Calculations on MgAl2SbAsSe4 (space group R3m) with vdW-DF3-opt2 yield a formation enthalpy of -0.74 eV/atom.
Calculations on Ag₂TaXeF₁₁ (space group No. 8) with r²SCAN+rVV10 yield a density ρ of 5.46 g/cm³, an energy above the convex hull of competing phases of 32 meV per atom and a cohesive energy of 3.67 eV/atom.
Calculations on BaCuCl₄ (space group No. 36) with r²SCAN+rVV10 yield a density ρ of 3.95 g/cm³, an energy above the convex hull of competing phases of 35 meV per atom and a cohesive energy of 3.80 eV/atom.
With r2SCAN, we obtain for VRh (space group No. 221) a largest local moment of 1.52 μB, a magnetic polarization J of 0.82 T, a modulus of the electron spin polarization P(E_F) of 77 % and an energy by which FM order is favored over the best competing order of 13 meV per magnetic atom.